Simulation summary

polar orthorhombic (Pca21) HfO2 with Ca on 3.12% of the cation sites, compensating vacancies on 1.56% of the O sites and uncompensated vacancies on 3.12% of the O sites, stress-free, one quasi-random Hf31CaO61 cell by r²SCAN+rVV10 → mean Z* of Ca 2.72 e, mean Z* of Hf 5.08 e, mean Z* of O -2.63 e